First-principles data

rhombohedral Pt<sub>3</sub>Se<sub>8</sub> (space group R-3, No. 148)
functional: r²SCAN
lattice constant a: 8.768 Å
lattice constant c: 10.43 Å
density: 8.734 g/cm³
mean distance to the nearest neighbour: 2.505 Å
mean distance from Se to its 3 nearest neighbours: 2.526 Å

rhombohedral InGa<sub>3</sub>BBi<sub>5</sub> (space group R3m, No. 160)
functional: rMS-RPBEl
density of states within about 0.2 eV of the Fermi level: 0.165 states/eV per atom

tetragonal ScZrP<sub>2</sub> (space group P4/mmm, No. 123)
functional: r²SCAN
resistivity at 300 K: 19 μΩ cm

monoclinic Ca<sub>4</sub>YScSe<sub>6</sub> (space group C2/m, No. 12)
functional: MACE-MPA-0 (machine-learned potential)
remark: without LO-TO splitting
highest zone-center phonon frequency: 201 cm⁻¹

cubic Ta<sub>6</sub>AlGe (space group Pm-3, No. 200)
functional: GGA-PBEsol
lowest optical phonon at the zone centre (negative if imaginary): -47.46 cm⁻¹

rhombohedral Tl<sub>3</sub>BiSe<sub>3</sub> (space group R3m, No. 160)
functional: PET-OMAD-S (machine-learned potential)
bulk modulus: 23 GPa

orthorhombic BaMgS<sub>2</sub> (space group Pnma, No. 62)
functional: TASK
mean electron effective mass: 0.51 electron masses

orthorhombic Ba<sub>2</sub>Ag<sub>2</sub>SO<sub>3</sub> (space group Fmmm, No. 69)
functional: HSE
remark: doubtful: the cell and its end members may not have kept one structure
energy of mixing from BaAgO2 and BaAgS2 in the P4/mmm structure: 129.8 meV/atom

monoclinic Mg<sub>2</sub>SnPbS<sub>2</sub>Se<sub>2</sub> (space group Cm, No. 8), -2% uniaxial strain along [001]
functional: r²SCAN
energy relative to the unstrained cell: 1.748 meV/atom
uniaxial stress, positive in tension: -1.199 GPa

monoclinic Ag<sub>2</sub>Cu<sub>4</sub>AsPS<sub>8</sub> (space group Pm, No. 6)
functional: r²SCAN
formation energy: -0.3 eV per atom

cubic MgAu<sub>2</sub>Al (space group Fm-3m, No. 225)
functional: GGA-PBEsol
bulk modulus: 117 GPa

monoclinic HfZr<sub>3</sub>Al<sub>4</sub> (space group Cm, No. 8)
functional: PET-OMAD-S (machine-learned potential)
formation energy: -0.4 eV per atom